Simulation summary

## ZrSiC₂ [R3m, no. 160]
PBE0 results
average volume per atom: 13.2 Å³/atom

## Rb₂Na₂MgZn₃As₄ [Fmm2, no. 42], at 1.5 GPa
DFT (PBEsol) results
average volume per atom: 23.2 Å³/atom